Calculated properties

We ran r2SCAN on SrGeN2 in C2/c (at 300 K) and found that its lattice thermal conductivity (a) is 4.1 W/(m K), its lattice thermal conductivity (b) is 4.0 W/(m K) and its lattice thermal conductivity (c) is 2.2 W/(m K).
When BaAl2S4 in P4/nbm (at 300 K) is calculated with r2SCAN+rVV10, the lattice thermal conductivity is 5.7 W/(m K), the isotopically pure lattice thermal conductivity is 5.8 W/(m K), the lattice thermal conductivity in 100 nm grains is 4.2 W/(m K), the lattice thermal diffusivity is 4.0 mm²/s, the isochoric heat capacity is 1.42 MJ/(m³ K) and the heat capacity weighted anharmonic linewidth percent of frequency is 1.4.
When CrPTeS3 in C2/m, no. 12 (calculated at 300 K) is calculated with r2SCAN+rVV10, the lattice thermal conductivity (a) is 8.2 W/(m K), the lattice thermal conductivity (b) is 5.9 W/(m K) and the lattice thermal conductivity (c) is 1.3 W/(m K).
We ran r2SCAN on MgNa2GeO4 in Pc, no. 7 (calculated at 600 K) and found that its lattice thermal conductivity is 3.8 W/(m K), its isotopically pure lattice thermal conductivity is 3.8 W/(m K), its lattice thermal conductivity in 100 nm grains is 3.0 W/(m K), its lattice thermal diffusivity is 1.3 mm²/s, its isochoric heat capacity is 2.87 MJ/(m³ K) and its heat capacity weighted anharmonic linewidth percent of frequency is 4.3.